formula  case  method  remark  initial-state Ga 1s core-level binding energy shift relative to the Ga average in the defect-free film [eV]  initial-state chemical shift of the Ga 1s XPS binding energy from the same atom's defect-free value [eV]
non-crystalline InGaZnO<sub>4</sub> formed by cooling at 3 kelvin per picosecond  Ga atom (bonded to 4 O; 2.62 Å from the defect) at an O vacancy holding one H (charge -1; as H on metal; the missing O was bonded to 2 In and 1 Ga; nearest metals Ga at 1.7 Å, In at 1.8 Å, In at 2.2 Å, Ga at 3.3 Å and Zn at 3.5 Å)  r²SCAN  not checked against measurements; a learned potential made the glass; it may ionize in a larger cell; metals trap two of the electrons, and in HSE06 such forms are almost never as stable as charge +1; without the cell's charged background, about 0.2 eV higher per unit of positive charge; with the core hole its sign may differ  -0.01  -0.07